DFT-PBE gives Mg3ZnSe4 (P-43m) a lowest optical phonon at the zone centre (negative if imaginary) of 77.07 cm⁻¹, a mean electronic relative permittivity of 5.200, a long-wavelength refractive index (mean over directions) of 2.280 and a birefringence (extraordinary less ordinary index) of 0.000.

AM05 gives B6 Ba1 (Pm-3m, no. 221) (ε_biax = +3% in the (111) plane) a lowest optical phonon at the zone centre (negative if imaginary) of 149.1 cm⁻¹.

MACE-MPA-0 (machine-learned potential) gives Pb3SnRu2O9 (P4/mmm) a lowest optical phonon at the zone centre (negative if imaginary) of -81.87 cm⁻¹.

PET-OMAD-S (machine-learned potential) predicts that Al3 As2 Sb1 (Cm, no. 8) has a lowest optical phonon at the zone centre (negative if imaginary) of 47.28 cm⁻¹.

DFT-PBEsol gives Ga2 Ge1 Mg1 N4 (I-4, no. 82) (+1.5% (001) biaxial strain, out-of-plane dimension fixed) a lowest optical phonon at the zone centre (negative if imaginary) of 198.7 cm⁻¹.

PET-OMAD-S (machine-learned potential) gives Si3 Sn5 (P3m1, no. 156) a lowest optical phonon at the zone centre (negative if imaginary) of 11.95 cm⁻¹.

PET-MAD-S 1.6 (machine-learned potential) gives ReO3-type WO3 (+1.5% [111] uniaxial strain) a lowest optical phonon at the zone centre (negative if imaginary) of -253.7 cm⁻¹.

DFT-PBEsol predicts that C1 N2 Ti3 (Immm, no. 71) has a lowest optical phonon at the zone centre (negative if imaginary) of 251.6 cm⁻¹.

DFT-PBEsol gives Co3 Fe1 (Pm-3m, no. 221) a lowest optical phonon at the zone centre (negative if imaginary) of 201.1 cm⁻¹.

DFT-PBEsol gives Hf1 O2 (Pca2_1, no. 29) (ε_biax = +1.6% in the (010) plane) a lowest optical phonon at the zone centre (negative if imaginary) of 118.6 cm⁻¹, a mean electronic relative permittivity of 5.065 and a long-wavelength refractive index (mean over directions) of 2.251. In experiments on unstrained Hf1 O2 (phase not stated), the electronic permittivity is 4 (from refractive index squared) and the refractive index is 1.95 (infrared).

LDA+U predicts that O4 Si1 Zr1 (Cmmm, no. 65) has a lowest optical phonon at the zone centre (negative if imaginary) of 129.0 cm⁻¹.

DFT-r2SCAN gives Mg3Sb2P4 (P-43m) (+2.4% biaxial strain in the (001) plane) a lowest optical phonon at the zone centre (negative if imaginary) of 63.75 cm⁻¹.

DFT-r2SCAN predicts that a sheet of Mo2Te3S has a lowest optical phonon at the zone centre (negative if imaginary) of 87.63 cm⁻¹.

DFT-PBEsol predicts that Cu1 In1 S1 Se1 (Pmm2, no. 25) (-1.5% [100] uniaxial strain) has a lowest optical phonon at the zone centre (negative if imaginary) of 53.19 cm⁻¹.

DFT (LDA) predicts that epsilon-MoO3 has a lowest optical phonon at the zone centre (negative if imaginary) of 99.17 cm⁻¹.

DFT-PBEsol gives B2 RuAl (ε_biax = +1.5% in the (001) plane) a lowest optical phonon at the zone centre (negative if imaginary) of 308.5 cm⁻¹.

PET-OMAD-S (machine-learned potential) predicts that Al4 Mg1 N6 Sn1 (Cm, no. 8) has a lowest optical phonon at the zone centre (negative if imaginary) of 169.3 cm⁻¹.

MACE-MPA-0 (machine-learned potential) predicts that Ag2In2SSe3 (C2) has a lowest optical phonon at the zone centre (negative if imaginary) of 29.23 cm⁻¹.

PET-OMat-S (machine-learned potential) predicts that wurtzite MgO (P6_3mc, no. 186) (lattice parameters set to ZnO values) has a lowest optical phonon at the zone centre (negative if imaginary) of 179.8 cm⁻¹.

rev-vdW-DF2 gives an ultrathin sheet of Mo1 Te2 a lowest optical phonon at the zone centre (negative if imaginary) of 115.0 cm⁻¹.

DFT-PBEsol gives Cd1 Mg1 Te2 (P3m1, no. 156) (ε_biax = -0.75% in the (0001) plane) a lowest optical phonon at the zone centre (negative if imaginary) of 30.97 cm⁻¹ and a mean electronic relative permittivity of 6.913.

RPBE predicts that rock-salt InN (Fm-3m) (+2.4% biaxial strain in the (001) plane) has a lowest optical phonon at the zone centre (negative if imaginary) of 149.7 cm⁻¹.

PET-OMat-S (machine-learned potential) predicts that As1 In2 Sb1 (P-4m2, no. 115) has a lowest optical phonon at the zone centre (negative if imaginary) of 43.58 cm⁻¹.

optB88-vdW predicts that tetragonal PtS (ε_biax = +2% in the (001) plane) has a lowest optical phonon at the zone centre (negative if imaginary) of 98.63 cm⁻¹.

GFN1-xTB (tight binding) predicts that B3 Ga1 P4 (P-43m, no. 215) has a lowest optical phonon at the zone centre (negative if imaginary) of 131.8 cm⁻¹.

EAM (force field) gives Ag1 Al4 Cu11 (P-4m2, no. 115) (remark: doubtful: it relaxed to a cell whose proportions differ from the given one's by over 8%) a lowest optical phonon at the zone centre (negative if imaginary) of 56.84 cm⁻¹.

PET-MAD-S 1.6 (machine-learned potential) predicts that In1 N3 Sc2 (Immm, no. 71) (2 GPa) has a lowest optical phonon at the zone centre (negative if imaginary) of 152.6 cm⁻¹.

DFT-PBE gives L10 CoPt (P4/mmm) a lowest optical phonon at the zone centre (negative if imaginary) of 151.9 cm⁻¹.

PET-OMat-S (machine-learned potential) gives hcp Rh a lowest optical phonon at the zone centre (negative if imaginary) of 133.7 cm⁻¹.

PET-MAD-S 1.6 (machine-learned potential) predicts that ZnCdS2 (P4/mmm) has a lowest optical phonon at the zone centre (negative if imaginary) of -78.72 cm⁻¹.

SevenNet-0 (machine-learned potential) predicts that Cd2 S1 Se1 (P-4m2, no. 115) (ε_biax = +0.75% in the (001) plane) has a lowest optical phonon at the zone centre (negative if imaginary) of 50.71 cm⁻¹.

MACE-MPA-0 (machine-learned potential) predicts that Ba1 O2 Pb1 S1 (P4/mmm, no. 123) has a lowest optical phonon at the zone centre (negative if imaginary) of -179.1 cm⁻¹.